DFT results

AlB$_3$N$_4$ (space group Cm), +1.6% uniaxial strain along [100], other dimensions held by vdW-DF-C09 → energy relative to the unstrained cell 1.346 meV/atom, uniaxial stress, positive in tension 3.111 GPa
ZnPdAu6 (space group I4/mmm), on the lattice of CdPdAu6 by DFT-HSE06 → lowest optical phonon at the zone centre (negative if imaginary) 48.87 cm⁻¹
Cr$_2$V (space group Fd$\bar{3}$m) by HSE03 → calculated band gap 0.00 eV
C$_4$HfVW$_2$ (space group P4/mmm) by PBEsol+DMFT → calculated band gap 0.00 eV
AlP (space group I4mm) by DFT-PBEsol (remark: without LO-TO splitting) → highest zone-center phonon 371 cm-1 [expt.: AlP (F-43m): zone-centre TO phonon 13.2 THz]
HfPdSi (space group P$\bar{6}$m2) by LDA (VWN) → density of states within about 0.4 eV of the Fermi level 0.406 states/eV per atom
BeMgTe$_4$Zn$_2$ (space group P3m1) by DFT-PBEsol → hole mass (harmonic mean over directions) 0.320 m_e, shear modulus (Hill average) 20.64 GPa, Young's modulus (Hill average) 54.07 GPa, elastic constant C11 76.24 GPa, elastic constant C12 33.53 GPa
AlIn$_2$O$_9$Y$_3$ (space group Cc) by DFT-PBEsol → transverse speed of sound in a polycrystal 3.516 km/s, elastic Debye temperature 497.4 K